Calculated properties

When the $\mathrm{Hf_{Al}}$–$\mathrm{La_{Al}}$ pair in α-aluminum(III) oxide [R-3c] is calculated with PBE0 (remark: some electrons of Hf_Al–La_Al(-2) may be the host's own; the host may rearrange around Hf_Al–La_Al(-2)), the (1−/2−) charge transition level above the VBM is 8.20 eV.

We ran HSE06 on the ScAsS (101) surface [Pnma] (Sc termination above S, from the bulk band edges) and found that its conduction band minimum below the vacuum level is 3.87 eV.

When a (110) slab of chromic arsenate (CrAsO$_4$) [Pnma] (O (out of 3 O) termination above 2 O (out of 3 O) and O) is calculated with r2SCAN+U, the outward displacement of the outermost O atoms relative to the slab centre is -0.34 Å.

When a (311) slab of magnetite (triiron tetraoxide) [Fd-3m] (4 O termination above Fe and, on the other side, Fe termination above 4 O) is calculated with r2SCAN, the mean surface energy γ is 1.18 J m-2 and the directionally averaged mean tensile surface stress f is -0.3 N/m.